DFT results

Formula  Space group  Case  Functional  Remark  Result
Co5Ag3  P3m1  -  DFT-PBEsol  -  D(E) averaged from about 0.4 eV below to about 0.4 eV above E_F 0.921 states/eV per atom; spin polarization near the Fermi level -63.54 %; G_H 54.94 GPa; Young's modulus E in the Hill approximation 148.8 GPa; stiffness matrix element C11 273.6 GPa; stiffness matrix element C12 161.1 GPa
CaCu₄Zn₂  -  (101)-oriented slab, about 8 Å thick (on the ordered crystal's own axes), with Au for the outermost Cu  DFT-PBEsol  -  calculated bandgap 0.00 eV
HgZnS₂  Pna2₁, #33  -  Stillinger-Weber (force field)  -  bulk modulus B_0 70 GPa
YCuSnS₃  Ama2, #40  Hg replacing Cu (Hg_Cu), 1 in 6  optB88-vdW  doubtful  calculated largest gap near E_F 0.233 eV
MoPd₆Al  P4/mmm, #123  Pb replacing Mo (Pb_Mo), 1 in 4  r2SCAN+rVV10  -  D(E) averaged from about 0.4 eV below to about 0.4 eV above E_F 0.498 states/eV per atom; spin polarization near the Fermi level 28.42 %; cell spin magnetic moment 3.083 μB; maximum atom-resolved spin moment 1.140 μB
RbNaPb₂As₂(112̄0) surface  P3m1, #156  8.5 Å film  HISS  -  VBM depth below vacuum 3.62 eV
Mo₂CoB₂  -  (100)-oriented slab, about 11 Å thick, with Ni for the outermost Co  hybrid DFT (HSE06)  -  vacuum work function 4.32 eV
CaAuAl(100) surface  P4/nmm, #129  19.3 Å film  HSEsol  -  calculated bandgap 0.00 eV
Pd2AsTe  P21/c  -  DFT-PBEsol  -  formation energy -0.36 eV/atom
Na₄MgSi₂Se₆  C2, #5  In replacing Si (In_Si), 1 in 4  PET-OMat-S+D3(BJ) (machine-learned potential)  -  substitutional energy 1.12 eV
ScTiPd₆  P4/mmm, #123  Au replacing Pd (Au_Pd) (next to 8 Pd and 4 Ti), 1 in 24  BEEF-vdW  doubtful: it includes the strain energy of another functional's geometry  substitutional energy 0.05 eV
BaNiGa₂  Cmcm, #63  Fe replacing Ni (Fe_Ni), 1 in 8  hybrid DFT (HSE06)  -  D(E) averaged from about 0.4 eV below to about 0.4 eV above E_F 0.433 states/eV per atom; spin polarization near the Fermi level 0.21 %; maximum atom-resolved spin moment 2.971 μB